Calculated properties

transition-state theory on rev-vdW-DF2//r2SCAN+rVV10 gives the reaction F* + H* → HF(g) (recombinative desorption) at facing atoms of two dimer rows (Si-F and Ge-H) on otherwise H-covered Si(001)-2×1 (2.36 nm² cell) (remark: r2SCAN+rVV10 missed its lab check on barriers; a state with two lone dangling bonds may have a lower, spin-polarized form; the products lie above the transition state) a log10 of the rate constant of crossing the barrier in s⁻¹ (400 °C) of -5.9, a log10 of the rate constant of crossing the barrier in s⁻¹ (600 °C) of -1.5, a log10 of the rate constant of crossing the barrier in s⁻¹ (800 °C) of 1.3 and a log10 of the rate constant of crossing the barrier in s⁻¹ (1000 °C) of 3.2. transition-state theory on r2SCAN+rVV10 gives the reaction O-H* + TiCl4 → O-TiCl3* + HCl (first ligand exchange) on 4H-SiC(0001) fully terminated by OH on the top-layer Si atoms, one per atom (0.98 nm² supercell) (remark: this method missed its lab check on barriers; a higher saddle may lie on the way; on the hexagonally stacked one of this polytype's two terraces) a log10 of the rate constant of crossing the barrier in s⁻¹ (from the adsorbed state, 300 °C) of 4.6 and a log10 of the rate constant of crossing the barrier in s⁻¹ (from the adsorbed state, 400 °C) of 5.5. transition-state theory on RPBE//r2SCAN+rVV10 gives the reaction GaCl3(g) → GaCl2* + Cl* (dissociative adsorption; GaCl2 goes to the N atom and Cl to the Al atom) at two top atoms that face each other across a trough (bare Al and bare N) on bare AlN(10-10) (1.23 nm² surface cell) (remark: r2SCAN+rVV10 missed its lab check on barriers; other bonds change too) a log10 of the rate constant of crossing the barrier in s⁻¹ (from the adsorbed state, 1100 °C) of 12.3, a log10 of the rate constant of crossing the barrier in s⁻¹ (from the adsorbed state, 1350 °C) of 12.4 and a log10 of the rate constant of crossing the barrier in s⁻¹ (from the adsorbed state, 1600 °C) of 12.5. transition-state theory on HSE06-D3(BJ)//r2SCAN+rVV10 gives the etch step (*Si)2(*SiBr)SiBr + Cl(g) → (*Si)2SiBrCl + *SiBr• (Cl• breaking the Si-Si dimer bond) on Si(100)-(2×1):Br with one Br on each dimer atom (1.18 nm² surface cell) (remark: this method missed its lab check on barriers; a barrierless path may exist; semilocal DFT tends to lower or remove radicals' barriers) a log10 of the rate constant of crossing the barrier in s⁻¹ (from the adsorbed state, 25 °C) of 5.2, a log10 of the rate constant of crossing the barrier in s⁻¹ (from the adsorbed state, 250 °C) of 8.3 and a log10 of the rate constant of crossing the barrier in s⁻¹ (from the adsorbed state, 600 °C) of 10.0. transition-state theory on r2SCAN+rVV10 gives the reaction SiCl3* → SiCl2* + Cl* (further dissociation; following Si2Cl6 → SiCl3* + SiCl3*; the grafted Si is bonded to one O of the surface; SiCl3 = trichlorosilyl) on clean alpha-Al2O3 (0001) (1.37 nm² surface cell) (remark: not checked against measurements) a log10 of the rate constant of crossing the barrier in s⁻¹ (from the start of the path, 100 °C) of 11.4, a log10 of the rate constant of crossing the barrier in s⁻¹ (from the start of the path, 200 °C) of 11.7, a log10 of the rate constant of crossing the barrier in s⁻¹ (from the start of the path, 300 °C) of 11.9 and a log10 of the rate constant of crossing the barrier in s⁻¹ (from the start of the path, 400 °C) of 12.0. transition-state theory on HSE06-D3(BJ)//r2SCAN+rVV10 with a CCSD(T) cluster correction gives the reaction O-H* + GeCl4 + H2O → O-GeCl3* + HCl + H2O (first ligand exchange) on α-cristobalite SiO2(101) with 4.9 single silanols per nm² (1.63 nm² cell) (remark: r2SCAN+rVV10 missed its lab check on barriers; a higher saddle may lie on the way; a lower path may exist; the products lie above the transition state) a log10 of the rate constant of crossing the barrier in s⁻¹ (from the adsorbed state, 100 °C) of 0.1, a log10 of the rate constant of crossing the barrier in s⁻¹ (from the adsorbed state, 200 °C) of 2.5, a log10 of the rate constant of crossing the barrier in s⁻¹ (from the adsorbed state, 300 °C) of 4.0 and a log10 of the rate constant of crossing the barrier in s⁻¹ (from the adsorbed state, 400 °C) of 5.1. transition-state theory on HSE06-D3(BJ)//r2SCAN+rVV10 with a ωB97M-V cluster correction predicts that the reaction S-H* + TiCl4 → S-TiCl3* + HCl (first ligand exchange) on Ge(100)-(2×1) with 0.5 ML SH and 0.5 ML H, one of each per dimer, every SH on the same side of the dimer row (1.28 nm² surface cell) (remark: r2SCAN+rVV10 missed its lab check on barriers) has a log10 of the rate constant of crossing the barrier in s⁻¹ (from the adsorbed state, 300 °C) of 4.8 and a log10 of the rate constant of crossing the barrier in s⁻¹ (from the adsorbed state, 400 °C) of 6.0. transition-state theory on rev-vdW-DF2//r2SCAN+rVV10 gives the etch step *RuF3 + *F → RuF4(g) (the Ru is an adatom, and takes F from the terrace) on RuAl(110) with 4.0 F per nm² on its terrace (1.00 nm² cell) (remark: not checked against measurements; its electronic state is in doubt; r2SCAN+rVV10's magnetism here may be an artefact; the products lie above the transition state) a log10 of the rate constant of crossing the barrier in s⁻¹ (25 °C) of -5.5, a log10 of the rate constant of crossing the barrier in s⁻¹ (250 °C) of 2.3 and a log10 of the rate constant of crossing the barrier in s⁻¹ (600 °C) of 6.5. transition-state theory on r2SCAN+rVV10 predicts that the etch step *NbBr2 + *Br → NbBr3(g) (the Nb is an adatom, and takes Br from the terrace) on Nb(110) with 0.8 Br per nm² on its terrace (1.23 nm² cell) (remark: not checked against measurements; a higher saddle may lie on the way; the products lie above the transition state) has a log10 of the rate constant of crossing the barrier in s⁻¹ (25 °C) of 4.4, a log10 of the rate constant of crossing the barrier in s⁻¹ (250 °C) of 7.8 and a log10 of the rate constant of crossing the barrier in s⁻¹ (600 °C) of 9.6. transition-state theory on HSE06-D3(BJ)//r2SCAN+rVV10 gives the reaction In(CH3)2* → InCH3* + CH3* (decomposition of an adsorbed fragment; the group's CH3 moves to a surface Ga atom that is three or more bonds from its site, and its In atom bonds to a surface Ga atom that is bonded to its site) at two bonded surface atoms (Ga-CH3 and Sb-In(CH3)2) on otherwise adsorbate-free GaSb(110) surface (1.58 nm² surface cell) (remark: r2SCAN+rVV10 missed its lab check on barriers; its electronic state is in doubt; the surface rearranged as it relaxed) a log10 of the rate constant of crossing the barrier in s⁻¹ (400 °C) of 1.5, a log10 of the rate constant of crossing the barrier in s⁻¹ (550 °C) of 3.8 and a log10 of the rate constant of crossing the barrier in s⁻¹ (700 °C) of 5.3. transition-state theory on HSE06-D3(BJ)//r2SCAN+rVV10 with a CCSD(T) cluster correction predicts that the etch step (*N)2(*NH)Ge(NH2) + HF(g) + H2O(g) → (*N)2(*NH)GeF + H2O(g) + NH3(g) (HF replacing NH2, with H2O as the proton's relay; Ge in place of the reacting Si atom) on (0001) face of beta-Si3N4 carrying 6.0 NH2 and 6.0 NH groups per square nanometer (1.50 nm² surface cell) (remark: r2SCAN+rVV10 missed its lab check on barriers) has a log10 of the rate constant of crossing the barrier in s⁻¹ (from the adsorbed state, 25 °C) of -7.5, a log10 of the rate constant of crossing the barrier in s⁻¹ (from the adsorbed state, 250 °C) of 1.2 and a log10 of the rate constant of crossing the barrier in s⁻¹ (from the adsorbed state, 600 °C) of 5.8. transition-state theory on r2SCAN+rVV10 gives the reaction CH3* → CH2* + H* (decomposition of an adsorbed fragment; the group's H moves to a surface Ga atom that is two bonds from its site, and its C atom bonds to a surface As atom that is bonded to its site) at two bonded surface atoms (Ga-CH3 and As-H) on otherwise adsorbate-free GaAs(110) surface (1.35 nm² surface cell) (remark: this method missed its lab check on barriers) a log10 of the rate constant of crossing the barrier in s⁻¹ (400 °C) of -10.2, a log10 of the rate constant of crossing the barrier in s⁻¹ (550 °C) of -6.0 and a log10 of the rate constant of crossing the barrier in s⁻¹ (700 °C) of -3.0. transition-state theory on rev-vdW-DF2//r2SCAN+rVV10 predicts that the reaction O-H* + O-Zr(C5H5)(NMe2)2* → (O)2Zr(C5H5)(NMe2)* + HNMe2 (later ligand exchange; following O-H* + ZrCp(NMe2)3 → O-Zr(C5H5)(NMe2)2* + HNMe2; the grafted Zr is bonded to one O and one OH of the surface) on hydroxylated (0001) slab of hexagonal La2O3 bearing 10.0 OH per square nanometer of surface (1.20 nm² surface cell) (remark: r2SCAN+rVV10 missed its lab check on barriers; may be largely strain; other bonds change too; the products lie above the transition state) has a log10 of the rate constant of crossing the barrier in s⁻¹ (from the start of the path, 100 °C) of 11.5, a log10 of the rate constant of crossing the barrier in s⁻¹ (from the start of the path, 200 °C) of 11.8, a log10 of the rate constant of crossing the barrier in s⁻¹ (from the start of the path, 300 °C) of 12.0 and a log10 of the rate constant of crossing the barrier in s⁻¹ (from the start of the path, 400 °C) of 12.2. transition-state theory on RPBE//r2SCAN+rVV10 predicts that the reaction N-Ti(C5H5)(NMe2)2* + NH3 → N-Ti(C5H5)(NH2)(NMe2)* + HNMe2 (co-reactant's ligand exchange; following N-H* + TiCp(NMe2)3 → N-Ti(C5H5)(NMe2)2* + HNMe2; the grafted Ti is bonded to one N of the surface) on TiN(111), with a full layer of NH in the places of the next N (0.93 nm² cell) (remark: r2SCAN+rVV10 missed its lab check on barriers; a higher saddle may lie on the way) has a log10 of the rate constant of crossing the barrier in s⁻¹ (from the adsorbed state, 300 °C) of -0.4 and a log10 of the rate constant of crossing the barrier in s⁻¹ (from the adsorbed state, 400 °C) of 1.4. transition-state theory on HSE06-D3(BJ)//r2SCAN+rVV10 predicts that the reaction In(CH3)2* → InCH3* + CH3* (decomposition of an adsorbed fragment; the group's CH3 moves to a surface In atom that is three or more bonds from its site, and its In atom bonds to a surface In atom that is bonded to its site) at two bonded surface atoms (In-CH3 and As-In(CH3)2) on otherwise clean InAs(110) (1.57 nm² cell) (remark: r2SCAN+rVV10 missed its lab check on barriers) has a log10 of the rate constant of crossing the barrier in s⁻¹ (400 °C) of 6.9, a log10 of the rate constant of crossing the barrier in s⁻¹ (550 °C) of 7.9 and a log10 of the rate constant of crossing the barrier in s⁻¹ (700 °C) of 8.5. transition-state theory on HSE06-D3(BJ)//r2SCAN+rVV10 predicts that the reaction Si2Cl6 → SiCl3* + SiCl3* (dissociative adsorption; SiCl3 = trichlorosilyl) on bare MgO(100) (1.41 nm² cell) (remark: r2SCAN+rVV10 missed its lab check on barriers) has a log10 of the rate constant of crossing the barrier in s⁻¹ (from the start of the path, 100 °C) of 3.6, a log10 of the rate constant of crossing the barrier in s⁻¹ (from the start of the path, 200 °C) of 5.4, a log10 of the rate constant of crossing the barrier in s⁻¹ (from the start of the path, 300 °C) of 6.6 and a log10 of the rate constant of crossing the barrier in s⁻¹ (from the start of the path, 400 °C) of 7.4.